| compound | space group | system | method | remark | result |
|---|---|---|---|---|---|
| alpha-quartz SiO2 | P3221, #154 | Zr-As pair (ZrSi–AsSi), M_tot = 0 μ_B at q = +1, M_tot = 1 μ_B at q = 0 | DD-r²SCAN | one charge is never the lowest (negative U); such values missed their lab check | Franck–Condon shift d_FC in charge state +1, from the geometry of charge state 0 3.43 eV; Franck–Condon shift d_FC in charge state 0, from the geometry of charge state +1 3.11 eV |
| monoclinic HfO2 | P21/c, #14 | Br-on-O substitution (BrO), charge +2, spin 1/2, on the O site with 3 Hf at a mean 2.08 Å, about C1 symmetry, nucleus: Hf with 7 O at 2.06 to 2.31 Å and 1 Br at 2.86 Å, 2.17 Å from the atom with the most spin | DFT-HSE06 | this charge is never the stable one | spin density integrated over the atom's Voronoi cell -0.008 electrons; atomic p spin population ρ_p (PAW sphere) -0.001 electrons; d-projected spin magnetization within the atom's PAW sphere -0.007 electrons |
| GaP | F-43m, #216 | interstitial nickel at the 90° Shockley partial with an gallium core, Burgers vector 1/6⟨112⟩, line along ⟨110⟩, glide plane (111), core structure: glide set, with the double-period reconstruction, one defect per 15.4 Å of line | HSE06 on r²SCAN geometries | the same calculation in r2SCAN missed its lab check in Si | E_b to the dislocation (q = 0, E_b > 0 attractive) 0.53 eV |
| S in-diffusion at Ru(10-15) (stepped surface) | - | 1.0 S atoms per nm², from the lowest-energy adsorption site to the lowest-energy subsurface site at depth ≤ 2.15 Å | RPBE + harmonic transition-state theory on rescaled rev-vdW-DF2 geometries and vibrations | not checked against measurements; the saddle leads to a state with a displaced host atom | log₁₀ k (T = 200 °C, k in s⁻¹) -36.2; log₁₀ k (T = 300 °C, k in s⁻¹) -27.8; log₁₀ k (T = 400 °C, k in s⁻¹) -21.8 |